First-principles data

| Crystal | Space group | Case | Theory | Result |
|---|---|---|---|---|
| Sn4Se3S | C2, monoclinic | - | DFT (PBEsol) | formation energy -0.30 eV per atom |
| Zn2Cd6S7Se | P3m1, trigonal | - | r2SCAN meta-GGA | threshold energy for strong absorption (10 per micrometer) 3.288 eV; spectral reflectance at 589 nm 19.40 %; real part of the complex refractive index at 589 nm 2.561; 589 nm extinction coefficient 0.171; real part of the complex refractive index at 193 nm 2.327; 193 nm extinction coefficient 1.417 |
| CdHg2ZnTe4 | I-4, tetragonal | -0.8% equibiaxial strain in (001) | HSE06 hybrid DFT | computed band-gap energy 0.80 eV |
| Y4AlIn3O12 | P-1, triclinic | - | DFT (PBEsol) | formation energy -2.82 eV per atom |